reaction Mo((CH3)3CN)2(N(CH3)2)2* → Mo((CH3)3CN)2(CH3NCH2)(N(CH3)2)* + H* on Mo(321) / RPBE//rev-vdW-DF2 (remark: this method puts whole depositions too far uphill) / energy change of the surface reaction, each species adsorbed on its own: -1.05 eV